β-Si3N4(0001) with 6.0 Cl and 6.0 NH per nm², surface Cl atom (bonded to Si; level with the surface's top heavy atom; one of 9 alike) / HSE06 ΔSCF on r²SCAN+rVV10 geometries (remark: its lab check passed, but had no case like this) / core-level Cl 2p3/2 binding energy (from the vacuum level, calibrated to one measured line) 205.12 eV
initially bare monoclinic HfO2(-111), after replacing 6.9 O per nm² by 2 F each, 1.31 nm² cell / r²SCAN+rVV10 / highest occupied level of the slab (relative to vacuum) -9.44 eV / lowest unoccupied level of the slab (relative to vacuum) -4.94 eV
w-InN, Ru(In) / r²SCAN / distance from the Ru atom to its nearest neighbour, N (charge +3) 1.89 Å / displacement of the Ru atom from the lattice site (charge +3) 0.01 Å / distance from the Ru atom to its nearest neighbour, N (charge +2) 1.92 Å / displacement of the Ru atom from the lattice site (charge +2) 0.03 Å
densified amorphous SiO2, one CO2 molecule, at one cell's bottleneck, in a ring of 9 Si and 9 O atoms, centred 1.95 Å from the nearest atom of the undisturbed glass, closest contact C to O 2.35 Å, at the transition state / r²SCAN+rVV10 (remark: the glass is a bond-switching model) / harmonic wavenumber of the guest with the glass held still (highest mode) 2420 cm-1 / harmonic wavenumber of the guest with the glass held still (2nd highest mode) 1350 cm-1 / harmonic wavenumber of the guest with the glass held still (3rd highest mode) 620 cm-1 / harmonic wavenumber of the guest with the glass held still (4th highest mode) 590 cm-1 / harmonic wavenumber of the guest with the glass held still (5th highest mode) 320 cm-1 / harmonic wavenumber of the guest with the glass held still (6th highest mode) 250 cm-1
aqueous [Fe(C2H3N3)(H2O)5]²⁺, octahedral, quintet, ligand bound by 1 ring N, protonated at ring N; ligand, in any protonation state: 1,2,4-triazole / ωB97M-V/SMD//B3LYP-D4 with no outer waters / Wiberg bond order from Fe to the ligand's ring N 0.22 / lowest Wiberg bond order from Fe to water 0.15 / highest Wiberg bond order from Fe to water 0.16
gaseous SnCl3(NHMe), name: trichloro(methylamido)tin / r²SCAN-D4//ωB97X-D3(BJ) (remark: not checked against measurements) / vertical ionization energy 9.44 eV / vertical electron affinity 0.65 eV / adiabatic electron affinity 2.16 eV / anion vertical detachment energy 3.42 eV
Ru (P63/mmc), interstitial N at the coherent twin boundary on (10-12) / r²SCAN (remark: not checked against measurements) / segregation energy (on the lowest site in the fault, negative if bound) -1.095 eV
monoclinic ZrO2 (P21/c), vacancy of O next to a vacancy of Zr, charge -3, spin 1/2, on the O site with 3 Zr at a mean 2.09 Å, about C1 symmetry, nucleus: Zr with 6 O at 2.05 to 2.27 Å, 3.43 Å from the atom with the most spin / HSE (remark: not checked against measurements) / quadrupole coupling eQVzz/h of ⁹¹Zr -49.6 MHz / field-gradient asymmetry η 0.66
amorphous Ga-Zn oxide (Ga:Zn = 2:1), O atom (bonded to 2 Ga and 2 Zn; to 2 Ga and 1 Zn without the defect; 2.89 Å from the defect) at an O vacancy (charge +2; the missing O was bonded to 2 Ga and 2 Zn; nearest metals Ga at 1.8 Å, Zn at 2.3 Å, Zn at 2.6 Å, Ga at 2.6 Å and Zn at 3.0 Å) / HSE06 on r²SCAN geometries (remark: such values missed their lab check; a learned potential made the glass; includes a lasting rearrangement of the glass) / quadrupole coupling C_Q of ¹⁷O 3.66 MHz
amorphous mixed oxide of indium, gallium and zinc in the atomic proportions 1:1:4, O atom (bonded to 2 Ga and 2 Zn; 3.98 Å from the defect) at interstitial H (charge -1; as a hydroxyl; nearest metals Zn at 2.5 Å, In at 2.5 Å, Zn at 2.6 Å, Zn at 2.6 Å and In at 2.7 Å) / r²SCAN (remark: such values missed their lab check; a learned potential made the glass; it may ionize in a larger cell; metals trap two of the electrons, and in HSE06 such forms are almost never as stable as charge +1; includes a lasting rearrangement of the glass) / quadrupole coupling C_Q of ¹⁷O -2.73 MHz / field-gradient asymmetry η 0.37
Si3H8(ads) → SiH3SiHSiH3(ads) + H(ads) on tetragonal MoSi2(112) (Si termination, Si precoverage 16.9 nm⁻²), cell cross-section 1.24 nm^2 / RPBE//rev-vdW-DF2 (remark: the surface itself rearranges; the layer rearranges into a lower form than its reference; the layer has a lower arrangement that the search missed; counts from the reactant's rearranged layer) / reverse activation barrier from the separately adsorbed products 1.81 eV
H-covered Ge(111), band of the rock of AsH2 bonded to Ge (one mode per cell) at the reacting site after the step AsH3(g) + H* → AsH2* + H2(g) (at a surface Ge atom), 1.2 nm² cell / r²SCAN+rVV10 (remark: the product may have lower forms) / harmonic wavenumber 616 cm-1 / harmonic wavenumber with D in place of H 441 cm-1
reaction C2H5* + O* → CH3CH* + OH* on the Rh(111) surface / harmonic transition-state theory on rev-vdW-DF2 (remark: this method missed its lab check on barriers) / log10 of the forward rate constant in s⁻¹ (200 °C, per site at unit coverages) 0.5 / log10 of the forward rate constant in s⁻¹ (300 °C, per site at unit coverages) 2.7 / log10 of the forward rate constant in s⁻¹ (400 °C, per site at unit coverages) 4.2 / log10 of the backward rate constant in s⁻¹ (300 °C, per site at unit coverages) 1.7
breaking of the Ge-Si bond in a cluster model of SiGe, Ge(SiH3)2(OH)-SiH3, on reaction with HF2⁻ in the aqueous phase, microsolvated by 3 additional H2O, c(etchant) = 1 mol/L, direct path without an adduct / PBE0-D3(BJ)/SMD//B3LYP-D4 (remark: this method missed its lab check) / Gibbs energy of the reactant complex relative to the separated reactants (25 °C) 19.2 kJ/mol / Gibbs energy of the product complex relative to the separated reactants (25 °C) 23.2 kJ/mol
zinc-blende GaAs (F-43m), Ti on Ga's site, net spin 0 μB at charge +1 and 1 μB at charge 0 / HISS / mass-weighted displacement ΔQ between the charge states (+1/0) 1.58 amu^½ Å / largest displacement of an atom between the charge states (+1/0) 0.06 Å
4H-SiC (No. 186), C(i)–P(C) complex, 4H polytype, charge -1, C1 symmetry, local vibrational mode: the 2nd highest of 2 / HSE06 at r²SCAN's lattice / harmonic wavenumber 1033 cm-1
single Sn adatom on clean tetragonal W2N(001) (β-Mo2N structure), non-reacted adsorption configuration / RPBE (remark: the same calculation in r2SCAN+rVV10 missed its lab check; the surface is metastable, as it has a lower form) / binding energy against the free atom (positive if bound) 3.92 eV
3C-SiC (space group F-43m) doped with 3.0×10²¹ cm⁻³ B occupying 6.25% of the Si sites, periodic neutral impurities, r2SCAN lattice of the undoped host, spin-orbit coupling neglected / HSE06 on r²SCAN geometries (remark: not checked against measurements) / Fermi level below the valence band edge (undoped host with as many holes in rigid bands) 0.271 eV / density of states at the Fermi level (undoped host with as many holes in rigid bands) 1.5e+22 per eV per cm³
elementary step AlCl2I* → AlClI* + Cl* at the Al/Rh-terminated (110) surface of RhAl / rev-vdW-DF2 (remark: this method missed its lab check; a pose with a barely broken bond is lower; the saddle has no imaginary mode on a rigid slab; the top lies below the separated reactants or products) / activation barrier from the adsorbed reactant 0.02 eV
gas-phase reaction Pb(OEt)2 → Pb(OEt) + OEt / r²SCAN-D4//PBE0-D3(BJ) (remark: not checked against measurements) / bond dissociation enthalpy at 298 K 258.6 kJ/mol
BN (F-43m), vacancy of B next to a vacancy of N, charge -1, spin 1/2, about Cs symmetry / r²SCAN on HSE06 geometries / net spin on all the B atoms -0.02 electrons / net spin on all the N atoms 1.02 electrons
bare Mo(110), reaction ZnEt2 → ZnEt* + Et* (ZnEt2 = diethylzinc) at a full inhibitor layer of aniline (bound by aniline → C6H6N* + ½ H2; 2.6 per nm²), less one molecule per cell,, 1.54 nm² cell, gas at 10 Pa / transition-state theory on rev-vdW-DF2//r²SCAN+rVV10 (remark: not checked against measurements; from a constrained structure, not a true saddle; with estimated vibrations) / log10 of the net rate per site in s⁻¹, ignoring competing reactions (150 °C) 4.4 / log10 of the net rate per site in s⁻¹, ignoring competing reactions (250 °C) 4.3 / log10 of the net rate per site in s⁻¹, ignoring competing reactions (350 °C) 3.4
Os (P63/mmc), free-standing 0.87 nm diameter [10-10] nanowire, 20 atoms per repeat / PBEsol on rescaled r²SCAN geometries (remark: functionals differ widely on its moments) / largest atomic magnetic moment 0.00 μB
stack of α-In2Se3-type Ga2Se3 (fourfold side up), α-In2Se3-type Ga2Se3 (fourfold side up) and α-In2Se3-type Ga2Se3 (fourfold side down) (bottom to top) in AcBbA BaCcB CaAbC stacking, site letters run upward through the stack, cations lowercase and anions uppercase / HSE06 on r²SCAN+rVV10 geometries (remark: not checked against measurements) / mean electrostatic potential at layer 2's atoms minus layer 1's (from the bottom) 1295.5 mV / mean electrostatic potential at layer 3's atoms minus layer 2's (from the bottom) -17.4 mV